First-principles data

InPd7P2 (space group I4/mmm, #139) | r2SCAN | σ_abs/V for a small spherical nanoparticle in water at λ = 400–700 nm: 19 μm²/μm³ | σ_abs/V for a small spherical nanoparticle in water at λ = 700–1350 nm: 4.5 μm²/μm³
Al4Cu (space group I4/m, #87) | r2SCAN | shear modulus G: 46.1 GPa | elastic modulus (E): 120 GPa | ν: 0.31 | density: 3.80 g/cm3 | bulk modulus under hydrostatic loading: 103 GPa | universal anisotropy: 0.21
GaCa6Sb2 (space group P-62m, #189) | r2SCAN+rVV10 | Ga 4s electron count per atom (filled states): 1.6 | barycentre of the filled part of the Ga 4s band referenced to the Fermi energy: -6.02 eV | Ga 4p electron count per atom (filled states): 3.9 | barycentre of the filled part of the Ga 4p band referenced to the Fermi energy: -1.29 eV | Sb 5s electron count per atom (filled states): 1.8 | barycentre of the filled part of the Sb 5s band referenced to the Fermi energy: -9.68 eV
Ga4SrO7 (space group C2/c, #15) | r2SCAN | Ga 4s electron count per atom (filled states): 0.5 | VBM-referenced center of mass of the occupied Ga 4s partial DOS: -5.56 eV | Ga 4p electron count per atom (filled states): 0.8 | VBM-referenced center of mass of the occupied Ga 4p partial DOS: -3.17 eV | O 2p electron count per atom (filled states): 5.0 | VBM-referenced center of mass of the occupied O 2p partial DOS: -2.11 eV
BiAuK2 (space group Cmcm, #63) | r2SCAN | electronic band gap at the r2SCAN level without SOC: 1.23 eV
BaLiCsBr4 (space group P21/m, #11) | r2SCAN+rVV10 | energy separation ΔE to the next valence band: 0.05 eV
Na3Nd2ErTe6 (space group C2/m) | r2SCAN+rVV10 | atomic volume: 32 Å^3/atom
Zr8Ge2C3N3 (space group P-3m1, #164) | r2SCAN | σ_abs/V for a small spherical nanoparticle in water at λ = 400–700 nm: 19 μm²/μm³ | σ_abs/V for a small spherical nanoparticle in water at λ = 700–1350 nm: 5.0 μm²/μm³
V2Ta (space group P63/mmc, #194) | r2SCAN | Ta 5d partial density of states at the Fermi level per eV per Ta atom: 0.39 | V 3d partial density of states at the Fermi level per eV per V atom: 0.73
SrPtS2O8 (space group C2/m, #12) | HSE06 | calculated smallest direct gap: 3.83 eV | calculated band gap including spin-orbit coupling: 3.76 eV | calculated direct band gap with SOC: 3.76 eV
Zr4RhAg (space group P4/mmm) | r2SCAN (remark: metallic, and in good metals electrons carry most of the heat) | B/G: 2.59 | longitudinal wave velocity: 4.86 km/s | S-wave velocity V_S: 2.45 km/s | v_m: 2.75 km/s | Debye temperature (Θ_D): 300 K | minimum lattice thermal conductivity: 0.73 W/m-K
Cu3SiO4 (space group I-42m) | r2SCAN | ħω_p: 0.96 eV | square root of the mean-square Fermi velocity: 0.83 ×10⁵ m/s | product of resistivity and mean free path: 47.1 ×10⁻¹⁶ Ω m² | min. plasma freq.: 0.73 eV | ω_p,max: 1.06 eV | product of resistivity and electron mean free path along the most favourable axis: 40.2 ×10⁻¹⁶ Ω m²
Nd2C3N6 (space group C2/m, #12) | r2SCAN | m_e* (⊥ ab): 0.33 mₑ | effective mass of electrons along the crystallographic b axis: 2.5 mₑ | electron m* (∥ a): 3.6 mₑ
RbTl2BiBr6 (space group R3) | HSE06 | calculated smallest direct gap: 3.94 eV | calculated band gap including spin-orbit coupling: 2.97 eV | calculated direct band gap with SOC: 3.01 eV
Fe2PrGe2 (space group I4/mmm, #139) | r2SCAN | Pr 5d electron count per atom (filled states): 2.4 | barycentre of the filled part of the Pr 5d band referenced to the Fermi energy: -2.52 eV | Fe 3d electron count per atom (filled states): 6.7 | barycentre of the filled part of the Fe 3d band referenced to the Fermi energy: -2.72 eV | Ge 4s electron count per atom (filled states): 1.4 | barycentre of the filled part of the Ge 4s band referenced to the Fermi energy: -9.07 eV
Tl5Tb3 (space group Cmcm, #63) | r2SCAN | reflectance at a wavelength of 450 nm: 57 % | reflectance at a wavelength of 550 nm: 58 % | reflectance at a wavelength of 633 nm: 61 % | reflectance at a wavelength of 650 nm: 61 %